Simulation summary

1. LaPdGeN (space group P4/nmm): PBEsol lowest optical phonon at the zone centre (negative if imaginary) 95.99 cm⁻¹
2. HfZr₄BN₄ (space group Cm): r²SCAN (remark: doubtful) energy of formation -1.77 eV/atom
3. CsLiMgS₂ (space group I4̄m2), neutral lithium-site vacancy (VLi), 25 atoms per supercell: r²SCAN mean outward shift of the defect site's first shell of neighbours 0.086 Å, largest shift of a host atom 0.086 Å
4. Rh₂In₉(0 0 1) surface (space group P2₁/c), film thickness 9.7 Å: r²SCAN work function 4.17 eV
5. BiTe2Br4 (space group P-1), Se substituting for Te (site 2 of 2), 1 in 8: rVV10 substitution energy 0.06 eV
6. CaIn₂Ir₄Sn₄(0 0 1) surface (space group I4̄2m), film thickness 14.5 Å: PBEsol surface energy 1.60 J/m2
7. LaCu2F6 (space group C2/m), (110) surface, 7.4 Å film: HISS net moment 0.11 μB/atom
8. ZrIBr₂ (space group Ama2), chlorine incorporated on the iodine sublattice (ClI), 1/8 substitution: HSE06+D3(BJ) (remark: doubtful: the cells may differ in a second way, such as a distortion that only some of them made, so their differences needn't come from the stated change) substitution energy -0.97 eV
9. La₃Pt₃P₂(1 1 0) surface (space group Cmcm), film thickness 7.8 Å: LDA work function 3.98 eV
10. BiCrS₃ (space group P1̄), lead incorporated on the bismuth sublattice (PbBi), 1/6 substitution: r²SCAN+rVV10 substitution energy -0.07 eV
11. CaAu₆Zn₆ (space group P6/mmm), neutral zinc-site vacancy (VZn), 39 atoms per supercell: HSE06 density of states within about 0.4 eV of the Fermi level 0.291 states/eV per atom
12. Ba₇Al₁₀ (space group R3̄m): r²SCAN+rVV10 density of states within about 0.4 eV of the Fermi level 0.429 states/eV per atom
13. ordered Zr₅Mo₀.₅W₀.₅ (space group P1̄): r²SCAN mean distance from W to its 8 nearest neighbours 2.866 Å
14. SrLaPt₂P₂ (space group P6₃/mmc), neutral phosphorus-on-platinum antisite defect (PPt), supercell size: 36 atoms, reference: pure elements: MS0 (remark: doubtful: it includes the strain energy of another functional's geometry) defect formation energy 1.48 eV
15. Sn₄PtSe₁₀ (space group P3̄m1), neutral platinum-on-tin antisite defect (PtSn) (site 1 of 2), supercell size: 45 atoms, reference: pure elements: LDA (remark: doubtful: it includes the strain energy of another functional's geometry) defect formation energy -0.20 eV
16. Y2Co3Ge (space group P63/mmc), (10-10) surface, 9.0 Å film: HSE06 work function 2.90 eV
17. NbNi₂ (space group P6₃/mmc): PET-OMat-S (machine-learned potential) volume 13.0 Å³/atom
18. NiSn (space group P6/mmm), (10-11) surface, 8.3 Å film: SevenNet-0 (machine-learned potential) surface energy 1.03 J/m2
19. Co2AgAl3 (space group P4/mmm): PBEsol volume 12.8 Å³/atom
20. CeRh2Ge2 (space group I4/mmm), (100) surface, 4.1 Å film: HSE06 theoretical band gap 0.00 eV
21. Na₂UF₆ (space group P3̄): Hartree-Fock largest spin moment on one atom 1.718 μB
22. Ni₃Si (trinickel silicide) (space group I4/mmm), (1 0 0)-oriented surface, film thickness 8.7 Å: TASK work function 4.35 eV
23. LaCo₂ (space group P6/mmm): HSE06 (remark: doubtful: the cells may be in different spin or electronic states, so their differences needn't come from the stated change) net moment 0.83 μB/atom
24. RbNbCl6 (space group R-3m), (11-20) surface, 19.2 Å film: HSE12s ionization energy 8.45 eV